Q: What does r2SCAN+SOC give for the (1 1 0) facet of SrAu<sub>2</sub>Ge<sub>2</sub> (P4/nmm, no. 129) (6.7 Å film) (remark: doubtful: it includes the strain energy of another functional's geometry)?
A: The surface energy σ is 0.86 J/m2.

Q: What does MACE-MPA-0 (machine-learned potential) give for the (0 0 1) facet of LuNiAl<sub>2</sub> (Cmcm, no. 63) (10.2 Å film)?
A: The surface energy σ is 1.69 J/m2.

Task: estimate the HSE06 result for the (1 1 0) facet of Ti<sub>3</sub>TaIn<sub>2</sub> (P4/mmm, no. 123) (7.0 Å film) (remark: doubtful: it includes the strain energy of another functional's geometry).
Answer: surface energy σ 1.84 J/m2

Task: estimate the r²SCAN result for the (11-20) surface of SrSnO3 (R-3c) (11.5 Å film).
Answer: surface energy σ 1.37 J/m2

Q: What does HSE06 give for the (0 0 1) facet of orthorhombic BaCu<sub>2</sub>Se<sub>2</sub> (16.0 Å film) (remark: doubtful: it includes the strain energy of another functional's geometry)?
A: The surface energy σ is 0.66 J/m2.

Task: estimate the PBEsol+U result for the (1 1 0) facet of B1 ZnO (9.1 Å film) (remark: doubtful: it includes the strain energy of another functional's geometry).
Answer: surface energy σ 1.66 J/m2

Q: What does MS0 give for the (100) surface of CaMgGa2Al (I-4m2) (6.4 Å film) (remark: doubtful: it includes the strain energy of another functional's geometry)?
A: The surface energy σ is 1.07 J/m2.

Q: What does MACE-MPA-0 (machine-learned potential) give for the (1 1 1) facet of Sc<sub>6</sub>Sn<sub>2</sub>N (Fm-3m, no. 225) (10.3 Å film)?
A: The surface energy σ is 1.06 J/m2.

Q: What does PBEsol give for the (0 1 0) facet of MoRhP (Pnma, no. 62) (5.8 Å film)?
A: The surface energy σ is 2.62 J/m2.

Q: What does r2SCAN+rVV10 give for the (1 0 0) facet of WVO<sub>4</sub> (Pmn2<sub>1</sub>, no. 31) (7.0 Å film) (remark: doubtful: it includes the strain energy of another functional's geometry)?
A: The surface energy σ is 1.83 J/m2.

Task: estimate the LDA result for the (10-10) facet of CoPtCu<sub>4</sub> (P-3m1, no. 164) (6.7 Å film) (remark: doubtful: it includes the strain energy of another functional's geometry).
Answer: surface energy σ 2.44 J/m2

Q: What does PBEsol give for the (11-20) surface of ScInTe2 (R-3m) (10.4 Å film)?
A: The surface energy σ is 0.54 J/m2.

Task: estimate the HSE06 result for the (0 0 1) facet of Hf<sub>2</sub>CuSi<sub>4</sub> (Cmcm, no. 63) (3.6 Å film) (remark: doubtful: it includes the strain energy of another functional's geometry).
Answer: surface energy σ 1.81 J/m2

Q: What does PBEsol give for the (1 1 0) facet of ordered Sr<sub>1.5</sub>Ca<sub>0.5</sub>Zn (P4mm, no. 99) (10.9 Å film)?
A: The surface energy σ is 0.52 J/m2.

Q: What does r2SCAN+D3(BJ)+SOC give for the (1 1 0) facet of SrAsH (P2<sub>1</sub>/m, no. 11) (9.5 Å film) (remark: doubtful: it includes the strain energy of another functional's geometry)?
A: The surface energy σ is 0.48 J/m2.

Task: estimate the LDA result for the (0 0 1) facet of PtNiZn<sub>3</sub> (C2/c, no. 15) (8.6 Å film) (remark: doubtful: it includes the strain energy of another functional's geometry).
Answer: surface energy σ 1.57 J/m2

Q: What does optB88-vdW give for the (0001) surface of MoPt3Pd3 (P63/m) (4.5 Å film) (remark: doubtful: it includes the strain energy of another functional's geometry)?
A: The surface energy σ is 1.94 J/m2.

Q: What does HSE06 give for the (1 0 0) facet of In<sub>3</sub>P<sub>2</sub>As (Pmn2<sub>1</sub>, no. 31) (8.4 Å film)?
A: The surface energy σ is 0.61 J/m2.

Task: estimate the PBEsol result for the (10-11) surface of Sn4SbP2 (R-3m) (10.5 Å film).
Answer: surface energy σ 0.53 J/m2

Task: estimate the SevenNet-l3i5 (machine-learned potential) result for the (0 1 0) facet of ordered Ga<sub>0.5</sub>Al<sub>0.5</sub>N (Cm, no. 8) (7.9 Å film).
Answer: surface energy σ 1.91 J/m2

Q: What does LDA give for the (101) surface of SrNi2Ga2 (I4/mmm) (11.5 Å film) (remark: doubtful: it includes the strain energy of another functional's geometry)?
A: The surface energy σ is 1.13 J/m2.

Q: What does PET-OMat-S (machine-learned potential) give for the (010) surface of HgSbTeI (Cm) (8.5 Å film)?
A: The surface energy σ is 0.19 J/m2.

Q: What does LDA give for the (110) surface of wolframite-type ScTaO4 (P2/c) (7.3 Å film) (remark: doubtful: it includes the strain energy of another functional's geometry)?
A: The surface energy σ is 1.63 J/m2.

Task: estimate the HSE06 result for the (0 1 0) facet of ordered In<sub>0.4</sub>Ga<sub>0.2</sub>Al<sub>0.4</sub>As (Imm2, no. 44) (8.3 Å film).
Answer: surface energy σ 0.65 J/m2

Q: What does PBEsol give for the (110) surface of RuPdGa2 (P4/mmm) (10.8 Å film)?
A: The surface energy σ is 1.52 J/m2.

Task: estimate the PET-OMat-S (machine-learned potential) result for the (0 1 0) facet of Na<sub>2</sub>TlAs (P2<sub>1</sub>/m, no. 11) (11.3 Å film).
Answer: surface energy σ 0.33 J/m2

Q: What does CHGNet 0.3.0 (machine-learned potential) give for the (1 1 0) facet of CsCl-type CaHg (Pm-3m, no. 221) (7.9 Å film)?
A: The surface energy σ is 0.33 J/m2.

Task: estimate the HISS result for the (1 1 0) facet of Ti<sub>2</sub>TaNb<sub>8</sub> (C2/m, no. 12) (8.6 Å film) (remark: doubtful: it includes the strain energy of another functional's geometry).
Answer: surface energy σ 2.55 J/m2

Q: What does HSE06 give for the (001) surface of ScAu2Si (Cmcm) (3.5 Å film) (remark: doubtful: it includes the strain energy of another functional's geometry)?
A: The surface energy σ is 1.64 J/m2.

Q: What does LDA give for the (1 0 0) facet of YScSb (P4/nmm, no. 129) (6.4 Å film) (remark: doubtful: it includes the strain energy of another functional's geometry)?
A: The surface energy σ is 1.41 J/m2.

Q: What does r2SCAN+SOC give for the (0 0 1) facet of BaIrIn<sub>2</sub> (Cmcm, no. 63) (4.0 Å film) (remark: doubtful: it includes the strain energy of another functional's geometry)?
A: The surface energy σ is 0.85 J/m2.

Task: estimate the vdW-DF2 result for the (0 1 0) facet of TiCoNi<sub>4</sub>Al<sub>4</sub> (Cm, no. 8) (6.1 Å film) (remark: doubtful: it includes the strain energy of another functional's geometry).
Answer: surface energy σ 1.34 J/m2